Calculated properties

orthorhombic V3Ru2Pt3 (space group Immm)
functional: r²SCAN
states at the Fermi level per eV per atom of its element (V 3d): 1.09
states at the Fermi level per eV per atom of its element (Ru 4d): 0.82
states at the Fermi level per eV per atom of its element (Pt 5d): 0.28

tetragonal Ca2Pd3Bi4 (space group I4/mmm)
functional: r2SCAN+rVV10
states at the Fermi level per eV per atom of its element (Ca 3d): 0.29
states at the Fermi level per eV per atom of its element (Pd 4d): 0.26
states at the Fermi level per eV per atom of its element (Bi 6s): 0.032
states at the Fermi level per eV per atom of its element (Bi 6p): 0.49

tetragonal Sc2IrPd3Ge4 (space group P-4m2)
functional: r²SCAN
states at the Fermi level per eV per atom of its element (Sc 3d): 1.04
states at the Fermi level per eV per atom of its element (Pd 4d): 0.18
states at the Fermi level per eV per atom of its element (Ir 5d): 0.40
states at the Fermi level per eV per atom of its element (Ge 4s): 0.054
states at the Fermi level per eV per atom of its element (Ge 4p): 0.34

CaPdAl2 (space group Pnma)
functional: r²SCAN
states at the Fermi level per eV per atom of its element (Ca 3d): 0.31
states at the Fermi level per eV per atom of its element (Pd 4d): 0.12
states at the Fermi level per eV per atom of its element (Al 3p): 0.31

LaPd3P2 (space group C2/m)
functional: r²SCAN
states at the Fermi level per eV per atom of its element (La 5d): 0.44
states at the Fermi level per eV per atom of its element (La 4f): 0.074
states at the Fermi level per eV per atom of its element (Pd 4d): 0.33
states at the Fermi level per eV per atom of its element (P 3p): 0.43

monoclinic FeSiB (space group C2/m)
functional: r²SCAN
states at the Fermi level per eV per atom of its element (Fe 3d): 0.20
states at the Fermi level per eV per atom of its element (Si 3p): 0.022
states at the Fermi level per eV per atom of its element (B 2p): 0.030

NaCu4F8 (space group C2/m)
functional: r2SCAN+U
states at the Fermi level per eV per atom of its element (Cu 3d): 2.52
states at the Fermi level per eV per atom of its element (F 2p): 0.24

monoclinic Sr2Ag3Sn (space group Cm)
functional: r²SCAN
states at the Fermi level per eV per atom of its element (Sr 4d): 0.48
states at the Fermi level per eV per atom of its element (Ag 4d): 0.042
states at the Fermi level per eV per atom of its element (Sn 5s): 0.043
states at the Fermi level per eV per atom of its element (Sn 5p): 0.79

orthorhombic Ba3Ni2Sn7 (space group Cmmm)
functional: r²SCAN
states at the Fermi level per eV per atom of its element (Ba 5d): 0.49
states at the Fermi level per eV per atom of its element (Ni 3d): 0.69
states at the Fermi level per eV per atom of its element (Sn 5s): 0.067
states at the Fermi level per eV per atom of its element (Sn 5p): 0.52

orthorhombic Sr2Ir3As4 (space group Fmmm)
functional: r²SCAN
states at the Fermi level per eV per atom of its element (Sr 4d): 0.28
states at the Fermi level per eV per atom of its element (Ir 5d): 0.77
states at the Fermi level per eV per atom of its element (As 4s): 0.028
states at the Fermi level per eV per atom of its element (As 4p): 0.50

tetragonal FePt5Cu4 (space group P4/mmm)
functional: r²SCAN
states at the Fermi level per eV per atom of its element (Fe 3d): 0.82
states at the Fermi level per eV per atom of its element (Pt 5d): 0.52
states at the Fermi level per eV per atom of its element (Cu 3d): 0.31

orthorhombic Y3C (space group Immm)
functional: r2SCAN+rVV10
states at the Fermi level per eV per atom of its element (Y 4d): 0.69
states at the Fermi level per eV per atom of its element (C 2p): 0.12

HfRhAs (space group Pnma)
functional: r²SCAN
states at the Fermi level per eV per atom of its element (Hf 5d): 0.074
states at the Fermi level per eV per atom of its element (Rh 4d): 0.078
states at the Fermi level per eV per atom of its element (As 4s): 0.001
states at the Fermi level per eV per atom of its element (As 4p): 0.021

orthorhombic Ta6W5Rh (space group Immm)
functional: r²SCAN
states at the Fermi level per eV per atom of its element (Ta 5d): 0.28
states at the Fermi level per eV per atom of its element (W 5d): 0.48
states at the Fermi level per eV per atom of its element (Rh 4d): 0.30

cubic Ba2FePtO6 (space group Fm-3m)
functional: r2SCAN+U
states at the Fermi level per eV per atom of its element (Ba 5d): 0.059
states at the Fermi level per eV per atom of its element (Fe 3d): 0.053
states at the Fermi level per eV per atom of its element (Pt 5d): 1.03
states at the Fermi level per eV per atom of its element (O 2p): 0.34

Y4Bi2AsS (space group P2/m)
functional: r2SCAN+rVV10
states at the Fermi level per eV per atom of its element (Y 4d): 0.43
states at the Fermi level per eV per atom of its element (Bi 6s): 0.002
states at the Fermi level per eV per atom of its element (Bi 6p): 0.11
states at the Fermi level per eV per atom of its element (As 4s): 0.004
states at the Fermi level per eV per atom of its element (As 4p): 0.060
states at the Fermi level per eV per atom of its element (S 3p): 0.043